Task: estimate the DFT-r2SCAN result for a N_O center (site 1 of 9) in GaAlO3 (space group Cm) (1 in every 27 substituted).
Answer: net spin moment of the cell 1 μB and largest spin moment on one atom 0.645 μB

Q: What does r2SCAN+D3(BJ) give for a neutral As vacancy (site 4 of 4) in InGa4NAs4 (space group Cm) (30-atom cell) (remark: doubtful: the moment doesn't fit the electron count, so bands are partly filled on this k-mesh)?
A: The net spin moment of the cell is 0.852 μB and the largest spin moment on one atom is 0.053 μB.

Task: estimate the HSEsol result for Pb substituting for Al (8-fold site) in MnIr2Al3 (space group P4/mmm) (1 in 12).
Answer: density of states within about 0.4 eV of the Fermi level 0.237 states/eV per atom, spin polarisation near the Fermi level -38.67 %, net spin moment of the cell 12.27 μB and largest spin moment on one atom 3.559 μB

Q: What does DFT-PBEsol give for C substituting for N (next to 4 In and 2 Sc) in YSc4In3N8 (space group P2/m) (1 in 16) (remark: doubtful)?
A: The net spin moment of the cell is 0.463 μB and the largest spin moment on one atom is 0.146 μB.

Task: estimate the DFT-PBEsol result for Sr3RuO6 (space group R-3).
Answer: density of states within about 0.4 eV of the Fermi level 0.400 states/eV per atom, spin polarisation near the Fermi level 80.82 % and largest spin moment on one atom 1.137 μB

Q: What does r2SCAN+D3(BJ) give for MgV2Pd9 (space group P4/mmm)?
A: The density of states within about 0.4 eV of the Fermi level is 0.856 states/eV per atom, the spin polarisation near the Fermi level is 36.34 % and the largest spin moment on one atom is 1.500 μB.

Task: estimate the DFT-r2SCAN result for a (10-10) slab of Ti6CuTe2 (space group P-62m) (slab thickness = 18.3 Å).
Answer: surface energy 1.42 J/m2

Q: What does DFT (LDA) give for Ta substituting for Hf in CaHfIr (space group P4/nmm) (1 in 8) (remark: doubtful: it includes the strain energy of another functional's geometry)?
A: The substitution energy is 0.73 eV.

Q: What does BEEF-vdW give for TaNbMo2P4 (space group P3m1)?
A: The formation energy is -0.77 eV/atom.

Task: estimate the PBEsol+D3 result for a Zn_Te^0 center (site 5 of 6) in Cd4HgZnTe6 (space group Cm) (vs. pure elements, 36 atoms/cell) (remark: doubtful: it includes the strain energy of another functional's geometry).
Answer: formation energy 3.40 eV

Task: estimate the DFT-r2SCAN result for a Sb_Mg^0 center (site 1 of 3) in Ba2Mg4Sn3Sb (space group P-4m2) (calculated in a cell of 40 atoms).
Answer: mean outward shift of the defect site's first shell of neighbours 0.099 Å and largest shift of a host atom 0.117 Å

Q: What does DFT-r2SCAN give for a Vac_Ge^0 center (next to 1 C) in Sn2Ge3C (space group Cm) (calculated in a cell of 30 atoms) (remark: doubtful: the average over energy may be far from the value at the Fermi level itself, and can even change the other way)?
A: The density of states within about 0.4 eV of the Fermi level is 0.199 states/eV per atom.

Q: What does DFT-r2SCAN give for WMoRuRh (space group Pmmm)?
A: The density of states within about 0.4 eV of the Fermi level is 0.745 states/eV per atom.

Q: What does rev-vdW-DF2 give for a (010) slab of Al2GaP2As (space group Imm2) (slab thickness = 3.9 Å)?
A: The electron affinity is 3.83 eV.

Q: What does N12 give for Ba4In2O (space group P21/m)?
A: The density of states within about 0.4 eV of the Fermi level is 0.824 states/eV per atom.

Task: estimate the rVV10 result for a Sb_Te center (4-fold site) in TaTe2Br2 (space group C2/m) (1 in every 16 substituted).
Answer: density of states within about 0.4 eV of the Fermi level 0.338 states/eV per atom